DFT results

When the reaction Si-C + H2S → Si-SH + H-C of one molecule with one Si-C bond in amorphous SiOCN with 11 at.% H (Si40O40N18C10H14 model) (at one 1.86 Å bond picked as typical, with the attacked Si bonded to 2 O, 1 N and 1 C, and the leaving C to 2 H and 2 Si at angles of 109°, 110° and 112° to the bond, in the product) is calculated with r2SCAN+rVV10 (remark: the glass is a bond-switching model), the distance between the attacked Si and the leaving C is 3.23 Å, the d(Si–S) between the attacked atom and the S from the molecule is 2.09 Å, the S–H distance (S from the molecule, H the transferred atom) is 4.72 Å and the distance d(C–H) between the leaving and transferred atoms is 1.09 Å.